DFT results

Mg2Ni3As in P63/mmc | r2SCAN | resistivity–mean free path product along the worst axis 32.9 ×10⁻¹⁶ Ω m²
Na2TiCl4 in Pbam | r2SCAN+U | average spin moment per Ti atom including induced moments 2 μ_B
TiFeRuRh in F-43m, #216 | r2SCAN | Rh 4d orbital occupancy per atom 8.3 | centroid of the occupied Rh 4d PDOS (EF = 0) -3.42 eV
K₃Rh₂IrSe₆ in C2/m, #12 | r2SCAN | Se 4p orbital occupancy per atom 4.6 | normalized first moment of the occupied Se 4p projected density of states about the VBM -3.13 eV
La3Ir2Si4 in C2/m | r2SCAN | volume 21.2 Å³/atom
LaZn₂ in P6₃/mmc, #194 | r2SCAN | mean atoms-in-molecules (AIM) basin volume for La 23.6 Å³ | mean atoms-in-molecules (AIM) basin volume for Zn 19.5 Å³
Pd₂V₂O₇ in C2/c, #15 | r2SCAN | Vzz at the V nucleus 3.28 ×10²¹ V/m² | EFG asymmetry parameter η at the V site 0.32 | V NQCC (absolute value) 4.13 MHz | highest NQR transition frequency for V 0.875 MHz
La₂PdAuGe₂ in P-6m2, #187 | r2SCAN | Vzz at the La nucleus -2.83 ×10²¹ V/m² | EFG asymmetry parameter η at the La site 0.00 | La NQCC (absolute value) 14.1 MHz | highest NQR transition frequency for La 3.02 MHz | Vzz at the Pd nucleus 12.3 ×10²¹ V/m² | EFG asymmetry parameter η at the Pd site 0.00
Na8BaSr3 in P3m1 | r2SCAN | spectral width of the hyperbolic regime 0.00 eV | absorptive part ε2 of the interband dielectric function averaged from 800 to 2500 nm 20
MgCN₂ in Pnma, #62 | r2SCAN | E_hull 30 meV/atom | cohesive energy 5.45 eV/atom | density ρ 2.53 g/cm3
CaLaCu₂ in Amm2, #38 | r2SCAN | mean atoms-in-molecules (AIM) basin volume for Ca 15.8 Å³ | mean atoms-in-molecules (AIM) basin volume for La 27.3 Å³ | mean atoms-in-molecules (AIM) basin volume for Cu 27.1 Å³
MgRh₃Ir₂ in C2/m, #12 | r2SCAN | unscreened Drude plasma energy 5.21 eV | smallest principal value of unscreened ħω_p 3.03 eV | LSPR quality factor −ε′/ε″ (λ = 633 nm) 0.56 | αs (opaque sample) 25 % | luminous transmittance of a 10 nm thick film 12 % | spectral width of the hyperbolic regime 0.00 eV
La₂Pd₂GeP in P-6m2, #187 | r2SCAN | ΔHf -1.22 eV/atom
C₁₆H₁₆ClNO₂S in P-1, #2 | r2SCAN+rVV10 | nearest-neighbour H–N distance 1.01 Å | nearest-neighbour C–H distance 1.08 Å | dNN(C–C) 1.35 Å | nearest-neighbour C–N distance 1.36 Å | nearest-neighbour O–S distance 1.45 Å | nearest-neighbour C–Cl distance 1.74 Å
Ni₆Au₂NS in R-3m, #166 | r2SCAN | volume-normalised absorption cross-section of a small spherical particle in water over 400–700 nm 16 μm²/μm³ | volume-normalised absorption cross-section of a small spherical particle in water over 700–1350 nm 7.3 μm²/μm³
La₂GeS₅ in Pbam, #55 | r2SCAN | mean atoms-in-molecules (AIM) basin volume for La 19.9 Å³ | mean atoms-in-molecules (AIM) basin volume for Ge 12.4 Å³ | mean atoms-in-molecules (AIM) basin volume for S 24.5 Å³